Calculated properties

| compound | symmetry | case | theory | ω at 50% κph accumulation [cm-1] | ω at 90% κph accumulation [cm-1] |
|---|---|---|---|---|---|
| Ba2ZnSi2O7 | C2/c | absolute temperature 300 K | r²SCAN | 48 | 147 |
| orthorhombic Gd2TiO5 | - | absolute temperature 300 K | r²SCAN | 53 | 302 |
| MgCd2S3 | Cmc2_1 | absolute temperature 300 K | r²SCAN | 33 | 62 |
| CaMo2O4 | Fd-3m | absolute temperature 300 K | r2SCAN+U | 67 | 171 |
| ordered ZnSe0.5S0.5 | P-4m2 | absolute temperature 600 K | r²SCAN | 41 | 89 |
| Sc3AlO6 | R-3 | absolute temperature 300 K | r²SCAN | 102 | 240 |
| CuGaAlO4 | P4_122 | absolute temperature 600 K | r²SCAN | 72 | 135 |
| 1T-VCl2 | - | absolute temperature 600 K | r2SCAN+U+rVV10 | 76 | 138 |
| CdBeSe2 | Cm | absolute temperature 300 K | r²SCAN | 33 | 104 |
| Eu(SeO3)Cl | Pnma | at 300 K | r²SCAN | 37 | 152 |
| Ba2SrAl2As4 | C2/m | absolute temperature 300 K | r2SCAN+rVV10 | 44 | 118 |
| cubic BaSnO3 | - | absolute temperature 600 K | r²SCAN | 90 | 292 |
| PbB4O7 | Pmn21 | at 300 K | r²SCAN | 167 | 446 |
| MnZrTe3 | P2_1/m | absolute temperature 600 K | r2SCAN+rVV10 | 34 | 107 |
| alpha-spodumene (LiAlSi2O6) | - | absolute temperature 300 K | r²SCAN | 96 | 428 |
| CaZrS3 | Pnma | absolute temperature 300 K | r²SCAN | 60 | 179 |
| LiCo5S8 | F-43m | absolute temperature 300 K | r²SCAN | 63 | 124 |
| Sr2FeO3Cl | P4/nmm | absolute temperature 600 K | r2SCAN+U | 70 | 356 |
| HfZrC2 | P4/mmm | at 600 K | r²SCAN | 129 | 295 |
| KGdS2 | R-3m | absolute temperature 600 K | r2SCAN+rVV10 | 64 | 123 |
| Na2NiO2 | Cmc2_1 | absolute temperature 600 K | r2SCAN+U | 117 | 300 |
| MgTiSiO5 | Cc | absolute temperature 600 K | r²SCAN | 85 | 419 |
| AgFeO2 | C2/c | at 300 K | r2SCAN+U | 103 | 249 |
| Sm2O2S | P-3m1 | at 600 K | r²SCAN | 69 | 148 |
| La3AlCrS7 | P2_1 | absolute temperature 600 K | r²SCAN | 31 | 82 |
| Si2Se | Cmcm | absolute temperature 600 K | r2SCAN+rVV10 | 91 | 195 |
| Sm(OH)2Cl | Pnma | at 300 K | r²SCAN | 59 | 148 |
| RbTbZnTe3 | Cmcm | at 300 K | r2SCAN+rVV10 | 33 | 83 |
| CoRu7 | P-6m2 | at 600 K | r²SCAN | 148 | 207 |
| Cd3BeS4 | P-43m | at 300 K | r²SCAN | 36 | 84 |
| tetragonal Fe3B | I-4 | at 300 K | r²SCAN | 76 | 197 |
| LaInS3 | Pnma | absolute temperature 600 K | r²SCAN | 50 | 141 |